DFT results

clean AlN(10-10) surface, C atom (in C2H6N; bonded to 3 H and N; C-N 1.42 Å) of reacted W(NtBu)2(NMe2)2 (split into C10H24N3W (on Al and N) and C2H6N (on Al)), surface coverage 0.59 nm⁻²; HSE06 ΔSCF on r2SCAN+rVV10 geometries (remark: its lab check passed, but had no case like this; other products may be lower); C 1s core ionization energy (relative to the vacuum level of the surface with no adsorbate, calibrated using one experimental peak) 290.55 eV
non-crystalline Ga-Zn oxide of metal composition Ga:Zn = 5:1, O atom (bonded to 2 Ga and 1 Zn; 2.98 Å from the defect) at an O vacancy holding one H (charge +1; as H on metal; the missing O was bonded to 3 Ga; nearest metals Ga at 1.8 Å, Ga at 2.3 Å, Ga at 3.1 Å, Zn at 3.1 Å and Ga at 3.5 Å); LAK on r2SCAN geometries (remark: such values missed their lab check; a learned potential made the glass); oxygen-17 quadrupolar coupling C_Q 5.51 MHz
(0001) surface of β-Si3N4 terminated by NH2 (6.0 nm⁻²) and NH (6.0 nm⁻²), etch step (*N)SiF3 + HCl(g) + NH3(g) → *NH + NH3(g) + SiClF3(g) (HCl breaking the last Si-N back bond, with NH3 as the proton's relay; once the site has reacted with 2 HF), in-plane cell area of 1.50 nm²; HSE06-D3(BJ)//r2SCAN+rVV10 with a ωB97M-V cluster correction (remark: r2SCAN+rVV10 missed its lab check on barriers; a higher saddle may lie on the way); transition state energy ETS referenced to the free reactants -0.22 eV; Ea,rev (from adsorbed products) 1.20 eV
gaseous Y(NMe2)2(OH), name: bis(dimethylamido)(hydroxo)yttrium; ωB97M-V//ωB97X-D3(BJ) (remark: not checked against measurements); first vertical ionization energy 7.54 eV; first adiabatic ionization energy 6.92 eV; vertical electron affinity (VEA) 0.02 eV; EA_ad 0.28 eV; vertical detachment energy of the anion 0.49 eV
non-crystalline In-Ga oxide of metal composition In:Ga = 1:5, Ga atom (bonded to 4 O; 3.99 Å from the defect) at an O vacancy (charge 0; the missing O was bonded to 3 Ga; nearest metals Ga at 1.5 Å, Ga at 1.8 Å, Ga at 2.4 Å, Ga at 2.9 Å and In at 3.6 Å); r²SCAN (remark: such values missed their lab check; a learned potential made the glass); C_Q(⁷¹Ga) 11.9 MHz; asymmetry ηQ of the quadrupole coupling tensor 0.56
bare Mo(110), band of the antisymmetric N-C stretch of CH3 bonded to N (mixed with the rock of CH3 bonded to N; one mode per cell) at the reacting site before the step NMe2* → NMe* + CH3* (earlier: NMe2 is adsorbed alone), 1.1 nm² cell; r2SCAN+rVV10 (remark: such values missed their lab check in r2SCAN+rVV10); wave number (harmonic) 1104 cm^-1
alpha-cristobalite SiO2 (101) surface carrying 4.9 × 10¹⁴ single silanols/cm², band of the O-H stretch of weakly hydrogen-bonded OH bonded to Si (the higher in wavenumber of 2 such; 2 modes per cell) at the reacting site before the step O-H* + SiMe3(NC4H8) → O-SiMe2(NC4H8)* + CH4, simulation cell of 1.6 nm²; rev-vdW-DF2; mean bond distance of the stretching bonds 0.976 Å
beta-gallium sesquioxide, Te(O) center, defect charge +1, S = 1/2, O position (3 × Ga, d_avg = 1.91 Å), ~Cs point symmetry; HSE (remark: this charge is never the stable one); summed spin population Σρ(Ga) 0.07 electrons; summed spin population Σρ(O) 0.37 electrons; summed spin population Σρ(Te) 0.56 electrons
SnS-type SnGeSeTe monolayer in which Ge and Te sit on the upper side and Sn and Se on the lower side, with the ferroelectric distortion removed, ferroelectric-phase lattice kept; LDA (remark: not checked against measurements); energy relative to the polar phase 2.44 meV per 4-atom cell
inward diffusion of F at the N-terminated ε-TaN(10-11) surface, 1.2 F atoms/nm², from its most stable site on the surface to that up to 2.15 Å deep; r2SCAN+rVV10 + harmonic transition-state theory on rescaled rev-vdW-DF2 geometries and vibrations (remark: not checked against measurements; rough, as the saddle is mainly a motion of other atoms; the saddle leads to a state with a displaced host atom); decimal logarithm of the rate constant k in reciprocal seconds at 200 °C -40.6; decimal logarithm of the rate constant k in reciprocal seconds at 300 °C -31.4; decimal logarithm of the rate constant k in reciprocal seconds at 400 °C -24.9
aqueous SiH(OH)2-GeH3 + NH2O⁻ reaction (Si–Ge cleavage, SiGe cluster model), with 3 extra explicit water molecules and 1 M etchant, via an associative route; ωB97M-V/C-PCM//B3LYP-D4 (remark: this method missed its lab check; the change with temperature is unreliable; ωB97M-V's barriers for Ge and SiGe are far above those from measured etch rates); log10(k_Eyring/s⁻¹) per bond at 80 °C with 1 mol/L etchant 6.5
rock-salt magnesium monoxide, C(O) center, spin magnetic moments of 0 and 1 μB in charge states +6 and +5, respectively; r²SCAN (remark: it has rearranged away from the named sites; one charge is never the lowest (negative U); an unsure charge correction; one charge would lose its carrier to a band; the carrier changes its orbital on the way; from an extrapolated curve; such barriers missed their lab check, and real ones can be far lower); activation barrier for capture of an electron at charge +6, Marcus model 2.36 eV; Marcus-theory energy barrier to hole capture, initial charge +5 1.09 eV